{"compound": "hydrogen-passivated silicon (001) surface with 2×1 periodicity", "system": "neutral Ge atom on Si's site, A = 2.36 nm² per surface cell", "method": "r2SCAN+rVV10", "mean distance from germanium in the sixth atomic layer to its bonded host neighbours [Å]": 2.39, "mean length of the Ge atom's bonds to the host (in the ninth atomic layer) [Å]": 2.39}